First-principles data

formula; symmetry; system; experiment; method; result
BeZnGe₂As₄; I4̄2m; -; -; HSE06; average volume per atom 21.1 Å³ per atom
Sc2TiO5; Cmc21; -; -; r2SCAN; incompressibility 173 GPa
Ge₄Te₃Se; R3m; (213̄1) surface; -; r2SCAN+rVV10; surface energy per unit area 0.44 J/m2
Ta₂CN; P4/mmm; -; -; r2SCAN, with independent particles; "Im(ñ) of the film at 365 nm 1.62; film n at 365 nm 1.35"
CrAl₇; Cmmm; (110) surface; -; r2SCAN; surface energy per unit area 1.02 J/m2
LiSrAs; Pnma; -; -; HSE06; theoretical minimum direct energy gap 1.73 eV
CaGd₄O₇; C2/m; -; -; r2SCAN; "ρ 7.23 g/cc; decomposition energy (negative if stable) 41 meV per atom; E_coh 6.77 eV per atom"
HfIrAl₅; P4/mmm; (101) surface; -; r2SCAN; workfunction 4.00 eV
Pd₂Al; Pnma; (001) surface; -; r2SCAN; workfunction 4.56 eV
aluminium monoselenide; R3̄m; -; -; a calculation of effective masses (r2SCAN on HSE06+D3's structure, without spin-orbit coupling); "energy separation between the CBM and the opposite-spin conduction band edge 0.00 eV; energy of the next band above the CBM at the same k-point, relative to the CBM 1.35 eV; minimum splitting between the top two valence bands near the VBM 1.51 eV; effective hole mass m_h* along the direction of smallest mass 0.19 m₀; maximum eigenvalue of the hole effective-mass tensor 2.57 m₀; magnitude of the exchange splitting of the valence band edge 0.00 eV"
Zn₅SeS₄; I4̄m2; -; -; r2SCAN; ε_elec from r2SCAN 5.61
zinc-blende cadmium(II) telluride; F4̄3m; -; density = 5.86 g/cm³ (300 K), cohesive energy = 99 kcal/mol, or 2.15 eV per atom; r2SCAN+rVV10; "ρ 5.75 g/cc; decomposition energy (negative if stable) -287 meV per atom; E_coh 2.43 eV per atom"